Computed values

Within HSE06+D3(BJ), C3H5Br5NNb (Pna21, #33) (remark: doubtful) is found to have a harmonic average of the effective mass of holes over crystal directions of 4.306 m_e. ZrPdGe (Pnma, #62) was studied in PET-OMAD-S (machine-learned potential), where its ΔHf equals -1.0 eV/atom. Within MS1, Co3SiGe2 (P-3m1, #164) is found to have an electronic density of states near the Fermi level (within about 0.2 eV) of 0.206 states/eV per atom, a near-EF spin polarization of 28.46 % and a maximum atom-resolved spin moment of 0.948 μB. Within HSE06 hybrid DFT, PdNi5B2 (Immm, #71) is found to have a ΔHf of -0.1 eV/atom. Within r2SCAN+D3(BJ), SeOCl2 (P21/m, #11) (under 0.5 GPa pressure) is found to have a V/N of 23 Å³ per atom. Within PET-OMat-S (machine-learned potential), Co3Fe3Cu2 (Cmmm, #65) is found to have a V/N of 11 Å³ per atom. Within MACE-MPA-0 (machine-learned potential), MnCoNi2Al4 (P4/mmm) is found to have a Hill-averaged shear modulus GH of 80.32 GPa, an E_VRH of 204.4 GPa, a C11 of 284.8 GPa, a C12 of 59.50 GPa, a C13 of 115.7 GPa and a C33 of 199.1 GPa. La2P (I4/mmm, #139) ((001) plane strained biaxially by -2.25%) was studied in DFT (PBEsol), where its electronic density of states near the Fermi level (within about 0.2 eV) equals 1.202 states/eV per atom, its strain-induced change in total energy equals 11.09 meV/atom and its ⟨σ∥⟩ (tension positive) equals -3.116 GPa. Ag2MgSiO4 (I-4) (at 8 GPa) was studied in r2SCAN meta-GGA, where its me* equals 0.39 m_e. Within MACE-MPA-0 (machine-learned potential), Zr2Fe2In (P4/mbm, #127) is found to have a Hill-averaged shear modulus GH of 47.86 GPa, an E_VRH of 122.2 GPa, a C11 of 159.4 GPa, a C12 of 58.81 GPa, a C13 of 73.14 GPa and a C33 of 102.7 GPa. PbGe2SeTe2 (Cm, #8) was studied in DFT (PBEsol), where its ΔHf equals -0.2 eV/atom. Within Stillinger-Weber (force field), wurtzite ZnS (strained +1.2% in shear between [1-100] and [11-20]) is found to have a strain-induced change in total energy of 0.199 meV/atom and a shear stress component of 0.266 GPa. Bi7PS12 (Pm, #6) was studied in rev-vdW-DF2, where its me* equals 0.65 m_e. Within r2SCAN meta-GGA, HgBe4SSe4 (R3m) is found to have a V/N of 19 Å³ per atom. SnV4CGe4 (I-4m2, #119) was studied in r2SCAN meta-GGA, where its electronic density of states near the Fermi level (within about 0.2 eV) equals 0.660 states/eV per atom, its near-EF spin polarization equals 42.73 % and its maximum atom-resolved spin moment equals 1.996 μB. Within PET-OMat-S (machine-learned potential), L10 FePd (P4/mmm, #123) is found to have a V/N of 13 Å³ per atom.